First-principles data

## VAgAl2 intermetallic [P4/mmm, No. 123], neutral Al antisite on the Ag site, 32-atom host supercell
r²SCAN+D3(BJ)-ATM results
density of states within about 0.4 eV of the Fermi energy: 0.502 states/eV per atom

## aluminum silicide Al12Si [Im-3, No. 204]
rev-vdW-DF2 results
remark: doubtful
density of states within about 0.4 eV of the Fermi energy: 0.442 states/eV per atom

## NbCo4Cu intermetallic [F-43m, No. 216]
MS1 results
remark: doubtful: the cells may be in different spin or electronic states, so their differences needn't come from the stated change
density of states within about 0.4 eV of the Fermi energy: 0.708 states/eV per atom
spin polarisation near the Fermi level: -13.93 %
largest local magnetic moment (spin contribution): 0.898 Bohr magnetons

## tantalum tin selenide TaSnSe2 [P6_3/mmc, No. 194]
vdW-DF-cx results
remark: doubtful
density of states within about 0.4 eV of the Fermi energy: 0.414 states/eV per atom

## scandium titanium nitride Sc3TiN4 [Pm-3m, No. 221]
r2SCAN results
density of states within about 0.4 eV of the Fermi energy: 0.168 states/eV per atom

## NiAl7 intermetallic [Fm-3m, No. 225], Cu substituting for Ni, sublattice concentration 1/4
r2SCAN results
density of states within about 0.4 eV of the Fermi energy: 0.381 states/eV per atom

## Ga2Sn2Bi intermetallic [I4/mmm, No. 139], neutral Ga self-interstitial, 25-atom host supercell
PBEsol results
density of states within about 0.4 eV of the Fermi energy: 0.472 states/eV per atom

## Nb2PtPd9 intermetallic [P4/mmm, No. 123], neutral Nb vacancy, 24-atom host supercell
r²SCAN+SOC results
remark: doubtful
density of states within about 0.4 eV of the Fermi energy: 0.752 states/eV per atom

## SrMg5 intermetallic [P6/mmm, No. 191]
r²SCAN+D3(BJ) results
density of states within about 0.4 eV of the Fermi energy: 0.545 states/eV per atom

## Mg5IrPd4 intermetallic [P4/mmm, No. 123], Pt substituting for Ir, sublattice concentration 1/4
PBEsol results
density of states within about 0.4 eV of the Fermi energy: 0.291 states/eV per atom

## La4Zn4AlIn3 intermetallic [Pm, No. 6]
r2SCAN results
density of states within about 0.4 eV of the Fermi energy: 0.564 states/eV per atom
Hill-averaged shear modulus G_H: 38.20 GPa
polycrystalline Young's modulus (Hill): 93.12 GPa
mixing energy relative to LaZnAl and LaZnIn in the C2/m structure: 4.297 meV atom⁻¹
VRH Poisson's ratio: 0.219
longitudinal acoustic velocity (polycrystalline average): 4.005 km/s

## Cr3Si-type Mo3Al, Bi substituting for Al, sublattice concentration 1/8
PBEsol results
density of states within about 0.4 eV of the Fermi energy: 0.478 states/eV per atom

## Nb15Ru [Pm-3m]
r²SCAN+D3(BJ) results
density of states within about 0.4 eV of the Fermi energy: 1.169 states/eV per atom

## calcium scandium hafnium nitride CaScHf2N4 [Imma, No. 74]
HSE06 results
density of states within about 0.4 eV of the Fermi energy: 0.137 states/eV per atom

## hafnium iron telluride Hf6FeTe2 [P31m, No. 157], P substituting for Te, sublattice concentration 1/6
vdW-DF3-opt2 results
density of states within about 0.4 eV of the Fermi energy: 0.713 states/eV per atom

## scandium bismuth telluride Sc5BiTe4 [C2/m, No. 12], Se substituting for Te (site 1 of 2), sublattice concentration 1/12
LDA results
density of states within about 0.4 eV of the Fermi energy: 0.677 states/eV per atom

## La3PSe2 [C2/m, No. 12], neutral Se vacancy (site 2 of 3), 36-atom host supercell
HSE06 results
density of states within about 0.4 eV of the Fermi energy: 0.380 states/eV per atom

## Rh3NiGa2 intermetallic [P4/mmm, No. 123]
PBEsol results
density of states within about 0.4 eV of the Fermi energy: 0.828 states/eV per atom
spin polarisation near the Fermi level: -40.71 %
largest local magnetic moment (spin contribution): 0.825 Bohr magnetons

## titanium ruthenium boride Ti2RuB2 [P4/mbm, No. 127], neutral Ru antisite on the Ti site, 30-atom host supercell
r2SCAN results
density of states within about 0.4 eV of the Fermi energy: 0.382 states/eV per atom

## rutile-type RuO2, P substituting for Ru, P doping level: 6.25%
r2SCAN results
density of states within about 0.4 eV of the Fermi energy: 0.560 states/eV per atom

## InB4N4P [R3m, No. 160], neutral P vacancy, 40-atom host supercell
PBEsol results
density of states within about 0.4 eV of the Fermi energy: 0.160 states/eV per atom

## manganese nickel phosphide MnNi5P [P4/mmm, No. 123]
HSE06 results
density of states within about 0.4 eV of the Fermi energy: 0.277 states/eV per atom
spin polarisation near the Fermi level: -6.97 %
largest local magnetic moment (spin contribution): 4.102 Bohr magnetons

## BaPd4B [Pnma]
r²SCAN+SOC results
density of states within about 0.4 eV of the Fermi energy: 0.280 states/eV per atom

## Ti8Al3 [C2/m]
HSE06 results
density of states within about 0.4 eV of the Fermi energy: 0.646 states/eV per atom

## fluorite-type CoSi2
BEEF-vdW results
density of states within about 0.4 eV of the Fermi energy: 0.397 states/eV per atom

## BaSr2RhO5 [Immm]
HSE06 results
density of states within about 0.4 eV of the Fermi energy: 0.075 states/eV per atom
spin polarisation near the Fermi level: -98.48 %
largest local magnetic moment (spin contribution): 0.584 Bohr magnetons

## SrNi2Al9 intermetallic [P6/mmm, No. 191], neutral Al vacancy (10-fold site), 24-atom host supercell
HSE06 results
density of states within about 0.4 eV of the Fermi energy: 0.216 states/eV per atom

## HfZrSeTe3 [Cm, No. 8], Sb substituting for Te (site 2 of 3), sublattice concentration 1/18
rVV10 results
density of states within about 0.4 eV of the Fermi energy: 0.269 states/eV per atom

## NiCd3 [Pm-3m], Au substituting for Cd, 16.7% Au
WC results
density of states within about 0.4 eV of the Fermi energy: 0.474 states/eV per atom

## Nb4InC2O [P-6m2, No. 187], neutral Nb vacancy (6-fold site), 32-atom host supercell
PBEsol results
remark: doubtful: the average over energy may be far from the value at the Fermi level itself, and can even change the other way
density of states within about 0.4 eV of the Fermi energy: 0.396 states/eV per atom

## TiAlV2C4 [P-1], neutral Al vacancy, 32-atom cell
mTASK results
density of states within about 0.4 eV of the Fermi energy: 0.235 states/eV per atom

## LaAuGa2Al4 intermetallic [P4/mmm, No. 123], Hg substituting for Au, Hg doping level: 25%
LDA results
density of states within about 0.4 eV of the Fermi energy: 0.288 states/eV per atom